Calculated properties

Q: What does DFT-PBEsol give for a (010)-oriented film of Rb2AgNbS4 (rubidium silver niobium sulfide) (approx. thickness 14 Å, Te instead of the outermost S)?
A: The ⟨dNN⟩ is 2.613 angstrom, the thickness between the outermost atoms is 13.18 angstrom and the separation between a replacement atom and the closest atom in the rest of the thin film is 2.621 angstrom.